DFT results

Al₄Cr₃Fe in P4/mmm was studied in r²SCAN (remark: not the ground state), where its transverse elastic wave velocity in the polycrystal equals 3.866 km s⁻¹ and its ΘD (elastic) equals 536.6 K.

Within LDA, KS₈ in I4/mmm is found to have a density of electronic states g(E) within roughly 0.2 eV on either side of the Fermi level of 0.466 states/eV per atom.

Within SOGGA, BaC₂Fe₂ in I4/mmm ((001) plane strained biaxially by -3%) is found to have an average volume per atom of 12.9 A^3/atom.

H2InIBr4 in P1 was studied in PBEsol+D3(BJ), where its ΔEf equals -0.81 eV atom⁻¹.

Within PET-OMAD-S (machine-learned potential), NaCuC2 in P4/mmm (-1% biaxial strain in the (110) plane) is found to have an E(ε) − E(0) of 2.725 meV per atom and a direction-averaged in-plane stress σip (positive for tension) of -2.654 GPa.

Within LDA+U, CuC2N2Se2 in P-1 (on the lattice of CuC2N2S2) is found to have a net spin moment of 0.14 Bohr magnetons per atom.

Within LDA, BiC₂O₃ in C2/m (remark: doubtful: it relaxed to a cell whose proportions differ from the given one's by over 8%; without LO-TO splitting) is found to have a top zone-centre optical mode of 1834 1/cm.

Within HSE, Cs₂Li₂MgS₄Zn in C222 is found to have a mass density of 3.416 g/cm^3, an average distance from each atom to its closest neighbor of 2.666 Å, a unit cell dimension a of 5.839 Å, a b lattice parameter of 14.19 Å, a lattice constant c of 5.840 Å and a mean Mg–neighbor distance (4 nearest neighbors) of 2.466 Å.

Cu₆SeTe₃ in R3 was studied in r²SCAN, where its density of electronic states g(E) within roughly 0.2 eV on either side of the Fermi level equals 0.719 states/eV per atom.

Ti2MoNi in Fm-3m (on the lattice of Ti2MoAl) was studied in LDA, where its density of electronic states g(E) within roughly 0.2 eV on either side of the Fermi level equals 0.575 states/eV per atom, its mean Fermi speed equals 3.215 10⁵ m/s and its maximum site-projected spin moment equals 0.000 μ_B.

Within r²SCAN, Al₄As₃In₃P₄ in R3m is found to have an electron effective mass of 0.36 m₀.

Within HSE, Cd₃In₂N₈P₂Zn in P1 (remark: doubtful: it includes the strain energy of another functional's geometry) is found to have an E_mix (ref. Zn₂InPN₄ and Cd₂InPN₄, both Pmn21) of 12.87 meV per atom.

Within MACE-MPA-0+D3(BJ) (machine-learned potential), MgS₂Se₄Zn₅ in Cm is found to have a ΔEf of -0.84 eV atom⁻¹.

Within B1WC, Ra2LaAsO6 in Fm-3m is found to have a calculated smallest direct gap of 5.258 eV.

Within optPBE-vdW, Mg₂NiPd in Fm3̄m is found to have a ΔEf of -0.46 eV atom⁻¹.

Within HSE, Ag₂TeY₂ in P6̄m2 (lattice parameters set to Y₂Cu₂Te values) (remark: without LO-TO splitting) is found to have a top zone-centre optical mode of 313 1/cm.